DFT results

* Ga2AlCrO6 in R3, No. 146: r2SCAN+U mean on site force constant (Ga) 285 N/m, mean on site force constant (Al) 300 N/m, mean on site force constant (Cr) 402 N/m, mean on site force constant (O) 260 N/m
* Ba3In2O5Te in P4/mmm, holes: r2SCAN+SOC (remark: The undoped crystal's own electrons and holes change the coefficient by 10 μV/K or more up to 10¹⁹ per cm³ at 300 K, up to 10²⁰ at 600 K and up to 10²⁰ at 900 K, and the second set's often at heavier doping and lower temperature too. Those values, of which some even have their sign reversed, hang on the gap, and on giving electrons and holes the same relaxation time. r2SCAN usually makes a gap too narrow. HSE06 gives these bands a gap of 0.42 eV) highest power factor over relaxation time (with a coefficient of at least 100 microvolt per K, 300 K) 3.8 ×10¹⁰ W/(m K² s)